First-principles data

interstitial hydrogen in amorphous indium magnesium oxide (In:Mg = 5:1); HSE06 (remark: a learned potential made the glass; not checked against measurements; the RPA puts such levels lower in energy; some of its traps are shallow in r2SCAN, and may ionise in a larger cell); inter-sample standard deviation of the +1/-1 thermodynamic charge transition level, between the lowest-energy sites of each charge state: 0.13 eV
interstitial hydrogen in amorphous indium tungsten oxide (In:W = 14:1); r²SCAN (remark: a learned potential made the glass; not checked against measurements; the RPA puts such levels lower in energy; single trapped electrons weren't searched, and may be lower in hybrids); σ[ε(+1/-1)] across samples (lowest-energy site for each q, only the hydride for q = -1): 0.16 eV